## tetragonal PbAl2ZrO6 (I-42m)
HSE06@PBE results
computed energy gap: 3.3 eV

## TiCrC2 (R-3m), -2.4% uniaxial strain along [0001]
WC results
D(E) averaged from about 0.2 eV below to about 0.2 eV above E_F: 0.534 states/eV per atom
mean magnitude of the group velocity on the Fermi surface: 2.795 10⁵ m/s